{"compound": "Zr2CN", "space_group": "R-3m", "method": "r2SCAN", "remark": "metallic, and in good metals electrons carry most of the heat", "Wiedemann–Franz estimate of κ_e at room temperature [W m⁻¹ K⁻¹]": 58, "Pugh's ratio B/G": 1.37, "longitudinal speed of sound [km/s]": 8.42, "transverse sound velocity [km/s]": 5.12, "average sound velocity [km/s]": 5.66, "T_Debye [K]": 724, "minimum lattice contribution to the thermal conductivity [W m⁻¹ K⁻¹]": 1.9}
{"compound": "gamma-brass Zn11Ni2", "method": "r2SCAN", "remark": "metallic, and in good metals electrons carry most of the heat", "Wiedemann–Franz estimate of κ_e at room temperature [W m⁻¹ K⁻¹]": 83, "Pugh's ratio B/G": 2.14, "longitudinal speed of sound [km/s]": 4.87, "transverse sound velocity [km/s]": 2.61, "average sound velocity [km/s]": 2.92, "T_Debye [K]": 368, "minimum lattice contribution to the thermal conductivity [W m⁻¹ K⁻¹]": 1.0}
{"compound": "hexagonal Ta2BP", "space_group": "P63/mmc", "method": "r2SCAN", "remark": "metallic, and in good metals electrons carry most of the heat", "Wiedemann–Franz estimate of κ_e at room temperature [W m⁻¹ K⁻¹]": 39, "Pugh's ratio B/G": 1.44, "longitudinal speed of sound [km/s]": 6.10, "transverse sound velocity [km/s]": 3.66, "average sound velocity [km/s]": 4.05, "T_Debye [K]": 501, "minimum lattice contribution to the thermal conductivity [W m⁻¹ K⁻¹]": 1.3}
{"compound": "Hf2RhAu3", "space_group": "P4mm", "method": "r2SCAN", "remark": "metallic, and in good metals electrons carry most of the heat", "Wiedemann–Franz estimate of κ_e at room temperature [W m⁻¹ K⁻¹]": 16, "Pugh's ratio B/G": 3.92, "longitudinal speed of sound [km/s]": 3.83, "transverse sound velocity [km/s]": 1.67, "average sound velocity [km/s]": 1.89, "T_Debye [K]": 216, "minimum lattice contribution to the thermal conductivity [W m⁻¹ K⁻¹]": 0.59}
{"compound": "monoclinic niobium(III) oxide", "space_group": "C2/c", "method": "r2SCAN", "remark": "metallic, and in good metals electrons carry most of the heat", "Wiedemann–Franz estimate of κ_e at room temperature [W m⁻¹ K⁻¹]": 11, "Pugh's ratio B/G": 2.05, "longitudinal speed of sound [km/s]": 7.47, "transverse sound velocity [km/s]": 4.06, "average sound velocity [km/s]": 4.53, "T_Debye [K]": 601, "minimum lattice contribution to the thermal conductivity [W m⁻¹ K⁻¹]": 1.7}
{"compound": "LaPdSi", "space_group": "I41md", "method": "r2SCAN", "remark": "metallic, and in good metals electrons carry most of the heat", "Wiedemann–Franz estimate of κ_e at room temperature [W m⁻¹ K⁻¹]": 8.9, "Pugh's ratio B/G": 3.00, "longitudinal speed of sound [km/s]": 4.60, "transverse sound velocity [km/s]": 2.21, "average sound velocity [km/s]": 2.49, "T_Debye [K]": 262, "minimum lattice contribution to the thermal conductivity [W m⁻¹ K⁻¹]": 0.63}
{"compound": "cubic InCu4Ca", "space_group": "F-43m", "method": "r2SCAN", "remark": "metallic, and in good metals electrons carry most of the heat", "Wiedemann–Franz estimate of κ_e at room temperature [W m⁻¹ K⁻¹]": 51, "Pugh's ratio B/G": 2.34, "longitudinal speed of sound [km/s]": 4.57, "transverse sound velocity [km/s]": 2.39, "average sound velocity [km/s]": 2.67, "T_Debye [K]": 319, "minimum lattice contribution to the thermal conductivity [W m⁻¹ K⁻¹]": 0.84}
{"compound": "Sc2RhPd", "space_group": "P4/mmm", "method": "r2SCAN", "remark": "metallic, and in good metals electrons carry most of the heat", "Wiedemann–Franz estimate of κ_e at room temperature [W m⁻¹ K⁻¹]": 86, "Pugh's ratio B/G": 3.08, "longitudinal speed of sound [km/s]": 5.16, "transverse sound velocity [km/s]": 2.46, "average sound velocity [km/s]": 2.76, "T_Debye [K]": 319, "minimum lattice contribution to the thermal conductivity [W m⁻¹ K⁻¹]": 0.84}
{"compound": "BaGa4", "space_group": "I4/mmm", "method": "r2SCAN", "remark": "metallic, and in good metals electrons carry most of the heat", "Wiedemann–Franz estimate of κ_e at room temperature [W m⁻¹ K⁻¹]": 34, "Pugh's ratio B/G": 1.46, "longitudinal speed of sound [km/s]": 4.09, "transverse sound velocity [km/s]": 2.45, "average sound velocity [km/s]": 2.71, "T_Debye [K]": 286, "minimum lattice contribution to the thermal conductivity [W m⁻¹ K⁻¹]": 0.63}
{"compound": "cubic Bi2Au", "space_group": "Pa-3", "method": "r2SCAN+rVV10", "remark": "metallic, and in good metals electrons carry most of the heat", "κ_e at room temperature (Wiedemann–Franz, r2SCAN) [W m⁻¹ K⁻¹]": 25, "Pugh's ratio B/G": 3.80, "longitudinal speed of sound [km/s]": 2.87, "transverse sound velocity [km/s]": 1.26, "average sound velocity [km/s]": 1.43, "T_Debye [K]": 140, "minimum lattice contribution to the thermal conductivity [W m⁻¹ K⁻¹]": 0.33}
{"compound": "orthorhombic Al2CuBa", "space_group": "Cmcm", "method": "r2SCAN", "remark": "metallic, and in good metals electrons carry most of the heat", "Wiedemann–Franz estimate of κ_e at room temperature [W m⁻¹ K⁻¹]": 27, "Pugh's ratio B/G": 1.54, "longitudinal speed of sound [km/s]": 4.56, "transverse sound velocity [km/s]": 2.69, "average sound velocity [km/s]": 2.98, "T_Debye [K]": 309, "minimum lattice contribution to the thermal conductivity [W m⁻¹ K⁻¹]": 0.67}
{"compound": "cubic WV3", "space_group": "Fm-3m", "method": "r2SCAN", "remark": "metallic, and in good metals electrons carry most of the heat", "Wiedemann–Franz estimate of κ_e at room temperature [W m⁻¹ K⁻¹]": 50, "Pugh's ratio B/G": 3.30, "longitudinal speed of sound [km/s]": 5.16, "transverse sound velocity [km/s]": 2.40, "average sound velocity [km/s]": 2.70, "T_Debye [K]": 333, "minimum lattice contribution to the thermal conductivity [W m⁻¹ K⁻¹]": 0.95}
{"compound": "orthorhombic AlCu4Ti", "space_group": "Cmmm", "method": "r2SCAN", "remark": "metallic, and in good metals electrons carry most of the heat", "Wiedemann–Franz estimate of κ_e at room temperature [W m⁻¹ K⁻¹]": 41, "Pugh's ratio B/G": 2.53, "longitudinal speed of sound [km/s]": 5.73, "transverse sound velocity [km/s]": 2.92, "average sound velocity [km/s]": 3.27, "T_Debye [K]": 417, "minimum lattice contribution to the thermal conductivity [W m⁻¹ K⁻¹]": 1.2}
{"compound": "hexagonal Al3Ga2PdMg3", "space_group": "P-62m", "method": "r2SCAN", "remark": "metallic, and in good metals electrons carry most of the heat", "Wiedemann–Franz estimate of κ_e at room temperature [W m⁻¹ K⁻¹]": 60, "Pugh's ratio B/G": 3.83, "longitudinal speed of sound [km/s]": 4.97, "transverse sound velocity [km/s]": 2.19, "average sound velocity [km/s]": 2.47, "T_Debye [K]": 282, "minimum lattice contribution to the thermal conductivity [W m⁻¹ K⁻¹]": 0.76}
{"compound": "tetragonal MoW3", "space_group": "P4/mmm", "method": "r2SCAN", "remark": "metallic, and in good metals electrons carry most of the heat", "Wiedemann–Franz estimate of κ_e at room temperature [W m⁻¹ K⁻¹]": 130, "Pugh's ratio B/G": 2.05, "longitudinal speed of sound [km/s]": 5.48, "transverse sound velocity [km/s]": 2.98, "average sound velocity [km/s]": 3.32, "T_Debye [K]": 394, "minimum lattice contribution to the thermal conductivity [W m⁻¹ K⁻¹]": 1.0}
{"compound": "tetragonal Sn3PdBa", "space_group": "I4mm", "method": "r2SCAN", "remark": "metallic, and in good metals electrons carry most of the heat", "Wiedemann–Franz estimate of κ_e at room temperature [W m⁻¹ K⁻¹]": 37, "Pugh's ratio B/G": 2.25, "longitudinal speed of sound [km/s]": 3.67, "transverse sound velocity [km/s]": 1.94, "average sound velocity [km/s]": 2.17, "T_Debye [K]": 214, "minimum lattice contribution to the thermal conductivity [W m⁻¹ K⁻¹]": 0.46}